According to r2SCAN, the calcium lanthanum magnesium hydride CaLaMgH7 (I4mm, no. 107) has a density of 3.21 g/cm³, an energy above competing phases of 47 meV/atom and a cohesive energy of 2.92 eV/atom.
At the PBE level, WSi2N4 (P6_3/mmc, no. 194) shows a volume of 11.5 Å³/atom.
According to r2SCAN, ScHCl2 (P6_3/mmc, no. 194) has a net moment of 0.00 μB/atom.
According to optB86b-vdW, IrSeI (C2/m, no. 12) has a volume of 25.0 Å³/atom.
At the r2SCAN+U level, Pr2NiZrO6 (P21/c) shows a spin polarisation of a current along its best direction of 0.0 %, a largest altermagnetic splitting of 0.00 eV, a mean altermagnetic splitting of 0.000 eV and a lead of the best altermagnetic order over the best other of -3.3 meV per magnetic atom.
At the r2SCAN level, Th4IrAs3 (P4/nmm) shows an energy of formation of -1.42 eV/atom.
According to PBE, Cr2O2(BO3) (C2/c, no. 15) has a net moment of 0.00 μB/atom.
According to PBE, HfPdSb (F-43m) has a net moment of 0.00 μB/atom.
At the r2SCAN+D4 level, GeSiH6Br2 (Pc) shows a net moment of 0.00 μB/atom.
According to r2SCAN, Cs2NaBF6 (Fm-3m) has a density of 4.62 g/cm³, an energy above competing phases of 365 meV/atom and a cohesive energy of 4.14 eV/atom.
According to PBE, the Na-Gd-Pb compound NaGdPb (P6_3/mmc, no. 194) has a calculated band gap of 0.00 eV.
According to PBE, A15 W3Si (Pm-3n) has a bulk modulus of 278 GPa.